Calculated properties

* MgTa2Ru3 (P4/mmm): r2SCAN meta-GGA elongation ratio of the Wulff shape 1, equilibrium morphology flatness 1.34, Wulff area ratio A_{hkl}/A_total for the dominant form 26 %, average surface energy γ_avg of the Wulff particle 2.40 J/m^2, formation energy ΔEf for a 5 nm crystallite -0.179 eV atom⁻¹, degree of sphericity of the equilibrium crystal habit 0.93
* rhombohedral Sb2Se3: r²SCAN+D4 elongation ratio of the Wulff shape 1, equilibrium morphology flatness 1.9, Wulff area ratio A_{hkl}/A_total for the dominant form 38 %, average surface energy γ_avg of the Wulff particle 0.21 J/m^2, formation energy ΔEf for a 5 nm crystallite -0.218 eV atom⁻¹, degree of sphericity of the equilibrium crystal habit 0.87